[PBEsol] cubic VFe2Hf in Fm-3m, No. 225: ρ_calc = 10.80 g/cm^3, mean nearest-neighbor separation = 2.573 Å, lattice parameter along the a axis = 5.942 Å, mean bond length between the Hf site and its 8 nearest neighbours = 2.573 Å
[r2SCAN] cubic CdZnGa4O8 in F-43m, No. 216, at 20 gigapascals: lattice parameter along the a axis = 8.260 Å, ρ_calc = 6.891 g/cm^3, mean nearest-neighbor separation = 1.945 Å
[PBEsol] trigonal Ga2AlP2As in P3m1, No. 156: hole conductivity effective mass (directional harmonic mean) = 0.184 m0, Hill shear modulus = 47.36 GPa, polycrystalline Young's modulus (Hill) = 118.8 GPa, c11 = 152.4 GPa, c12 = 49.13 GPa
[HSE06] orthorhombic Hf2ZrVO8 in Cmmm, No. 65, biaxial ε∥ = -1.2%, (001) plane: theoretical band-gap energy = 2.75 eV
[rSCAN] tetragonal ZrTaPtZn in P4mm, No. 99: density of electronic states g(E) within roughly 0.2 eV on either side of the Fermi level = 0.832 states/eV per atom, mean carrier speed at the Fermi energy = 4.176 10⁵ m/s
[PBEsol] WSTe, sheet, biaxial strain ε∥ = -0.5% (remark: doubtful): electron affinity = 3.08 eV
[SevenNet-l3i5+D3(BJ) (machine-learned potential)] tetragonal BaCaTi2O6 in P4/mmm, No. 123, (110) in-plane biaxial strain of -2.4%, no out-of-plane cell relaxation: strain energy per atom = 19.63 meV/atom, mean in-plane stress σ∥ (positive = tensile) = -11.53 GPa
[PBEsol] trigonal Al2PAs in P3m1, No. 156: electron effective mass = 0.32 m0
[MACE-MPA-0 (machine-learned potential)] tetragonal YInV2O8 in I-4, No. 82: volume per atom = 11.9 Å³ per atom
[PBEsol] orthorhombic CdZnH2F2 in Cmmm, No. 65 (remark: without LO-TO splitting): maximum zone-center phonon frequency (no LO-TO splitting) = 1461 cm^-1
[PBE+D3(BJ)] hexagonal WTi2ReS8 in P-6m2, No. 187, biaxial ε∥ = +1.6%, (0001) plane: lattice strain Δd/d0 of the (0001) planes = -0.361 %
[r²SCAN+SOC] hexagonal close-packed Zr: density of electronic states g(E) within roughly 0.2 eV on either side of the Fermi level = 0.840 states/eV per atom
[PBEsol] orthorhombic PbZrO3 in Amm2, No. 38, (001) in-plane biaxial strain of +1.6%, no out-of-plane cell relaxation: electron effective mass = 0.35 m0
[PBEsol] GeBi2Te4, sheet: theoretical band-gap energy = 0.28 eV
[PBE+U+D3(BJ)-ATM] rhombohedral MgZnO2 in R-3m, No. 166, under uniaxial strain of -2.25% in the [0001] direction: lowest ω_opt(Γ) (< 0 if imaginary) = 175.6 cm^-1, average ε∞ = 4.006
[PBE] Hg4GeS6 in Cc, +1.5% biaxial strain in the (001) plane, other dimensions held: strain energy per atom = 2.222 meV/atom, mean in-plane stress σ∥ (positive = tensile) = 1.036 GPa